DFT results

## Zn₇Al (space group #139), (100) surface plane, film thickness 9.7 Å
r2SCAN+D3(BJ) results
electronic DOS in a window of about ±0.2 eV centered on the Fermi energy: 0.329 states/eV per atom

## ScAg₈ (space group #139), (110) surface plane, film thickness 12.2 Å
optB88-vdW results
electronic DOS in a window of about ±0.2 eV centered on the Fermi energy: 0.504 states/eV per atom

## ZrCuGeAs (space group P4/nmm), (100) surface, 3.7 Å film
optPBE-vdW results
electronic DOS in a window of about ±0.2 eV centered on the Fermi energy: 0.454 states/eV per atom

## Ba₂Pd₆GaAl (space group #148), (112̄0) surface plane, film thickness 10.0 Å
GGA-PBEsol results
electronic DOS in a window of about ±0.2 eV centered on the Fermi energy: 0.422 states/eV per atom

## La2CoMnO6 (space group R-3), (11-20) surface, 10.9 Å film
GGA-PBEsol results
electronic DOS in a window of about ±0.2 eV centered on the Fermi energy: 0.410 states/eV per atom
spin polarization around the Fermi energy: -35.29 %
maximum local spin moment: 2.881 μ_B

## GdRuSi (space group #129), (100) surface plane, film thickness 10.4 Å
r²SCAN results
electronic DOS in a window of about ±0.2 eV centered on the Fermi energy: 0.633 states/eV per atom
spin polarization around the Fermi energy: -2.91 %
maximum local spin moment: 6.950 μ_B

## Co₅Si (space group #123), (101) surface plane, film thickness 7.4 Å
GGA-PBEsol results
electronic DOS in a window of about ±0.2 eV centered on the Fermi energy: 1.046 states/eV per atom
spin polarization around the Fermi energy: -59.98 %
maximum local spin moment: 1.892 μ_B

## Fe₃RhCo₂ (space group #123), (110) surface plane, film thickness 4.0 Å
r²SCAN results
electronic DOS in a window of about ±0.2 eV centered on the Fermi energy: 0.542 states/eV per atom
spin polarization around the Fermi energy: -62.49 %
maximum local spin moment: 3.185 μ_B